[HSE] monoclinic ZrO₂, space group P21/c, doped with magnesium (3.12% of cation sites) and containing 1.56% compensating oxygen vacancies, zero stress, one Zr₃₁MgO₆₃ special quasirandom structure (SQS) (remark: not checked against measurements): mean optical permittivity = 4.44
[transition-state theory with Eckart tunneling on PW6B95-D3(BJ)//ωB97X-D3(BJ)] gas-phase ligand exchange SiH2Cl2 + Al(N(CH3)2)3 → SiHCl2N(CH3)2 + AlH(N(CH3)2)2 (remark: not checked against measurements; a lower saddle may exist; overstated, as the saddle lies below the reactants): log10 of the rate constant in cm³ molecule⁻¹ s⁻¹ (100 °C, high-pressure limit) = -14.9, log10 of the rate constant in cm³ molecule⁻¹ s⁻¹ (200 °C, high-pressure limit) = -15.1, log10 of the rate constant in cm³ molecule⁻¹ s⁻¹ (300 °C, high-pressure limit) = -15.3, log10 of the rate constant in cm³ molecule⁻¹ s⁻¹ (400 °C, high-pressure limit) = -15.3
[HSE06 (relaxed in HSE06)] single absorbed water molecule in amorphous Ga₂O₃ (as H2O or 2 OH), at a site beside a void where it rests at charge 0 as two hydroxyls, with O bonded to Ga at 1.92 Å, Ga at 1.94 Å, and O bonded to Ga at 1.88 Å, Ga at 1.95 Å, Fermi level at the conduction band minimum, against water vapour (remark: a learned potential made the glass; not checked against measurements, and a related check on crystals missed; without dispersion; one site in one model): formation energy (charge 0) = -0.24 eV
[HSE06 on r2SCAN geometries] InGaZnO₄ in a low-density amorphous state at 4.75 g/cm³, O atom (bonded to 3 In; 3.38 Å from the defect) at an O vacancy holding one H (charge +1; as H on metal; the missing O was bonded to 2 In and 1 Ga; nearest metals Ga at 1.8 Å, In at 2.3 Å, In at 2.4 Å, Ga at 3.3 Å and Zn at 3.4 Å) (remark: such values missed their lab check; a learned potential made the glass): quadrupole coupling C_Q of ¹⁷O = 5.87 MHz
[rev-vdW-DF2//r2SCAN+rVV10] H-covered Si(001)-(2×1) with rebonded SB step edges, apart from the reacting sites, reaction Ge2H6(g) → GeH3* + GeH3* (dissociative adsorption; GeH3 goes to the Ge atom and GeH3 to the Si atom) at two neighbouring rebonded atoms at a step's foot (bare Si and bare Ge), 4.73 nm² supercell (remark: r2SCAN+rVV10 missed its lab check on barriers): activation barrier (from the adsorbed state) = 0.55 eV, transition-state energy (relative to the separated reactants) = -0.25 eV
[HSE] diamond (C), substitutional Te atom: emission width at 300 K (hole capture at charge +1) = 0.58 eV
[B3LYP-D4/C-PCM] the aqueous oxidation of the Si-Sb bond of SiH2(OH)-SbH2 (a cluster model of antimony-doped silicon) by peracetic acid, 3 further explicit waters, etchant at 1 mol/L, multistep oxidation (remark: this method missed its lab check; B3LYP-D4 and ωB97M-V disagree, so the saddle may be misplaced): Gibbs energy rise at 25 °C (between the two points that set ωB97M-V's barrier) = 53.5 kJ/mol
[r2SCAN+rVV10] single Cu adatom on Ta(110) with Sb in a quarter of its top layer (remark: probably depends on the cell's size; the added element's arrangement is assumed): energy change on exchange with a surface atom = -0.560 eV
[ωB97X-D3(BJ)] reactant complex of the gas-phase reaction WCl5 + cyclo[NHSiH2NHSiH2] → W(cyclo[NSiH2NHSiH2])Cl4 + HCl, doublet; second reactant: a molecular model of a silazane ring of two Si; surface modeled: silicon nitride: total Hirshfeld charge on the first reactant's atoms = -0.15 e, net spin population on the first reactant's atoms = 0.98
[r2SCAN+rVV10] regular Si-O bond near the interface of SiO2 on GaN(1-100), 1.3 Å into the amorphous SiO2 from interface 1, total charge 0, reaction: Si-O + H2 → Si-H + H-O (remark: one path at one site in one model; not checked against measurements): energy of the initial state relative to the neutral site alone and H2 in the gas = 0.08 eV, energy of the transition state relative to the neutral site alone and H2 in the gas = 2.97 eV, energy of the final state relative to the neutral site alone and H2 in the gas = 1.63 eV
[PBE0-D3(BJ)] gas-phase reaction Mo(NtBu)2(OiPr)2 → Mo(NtBu)2(OiPr) + OiPr: Mo-O distance to the leaving ligand in the reactant = 1.887 Å, total Wiberg-Mayer bond order to the leaving ligand = 0.81, relaxed force constant of the bond that breaks = 357 N/m, Bader charge on the leaving ligand in the reactant = -0.56 e, electronic dissociation energy to unrelaxed fragments = 414 kJ/mol
[GGA-PBEsol] rutile cell of 8 TiO₂ formula units in which cerium replaces 3 of the titanium atoms, one quasi-random cell, stress-free, space group C2, the ideal rutile cell's axes a ≤ b, single domain at 0 K and fixed strain (remark: the same calculation in r2SCAN+rVV10 missed its lab check; the cell is polar, so this may be a frozen ferroelectric's response; undoped rutile TiO2 comes out much too soft): lowest principal static permittivity = 28.6, middle principal static permittivity = 58.8, highest principal static permittivity = 59.9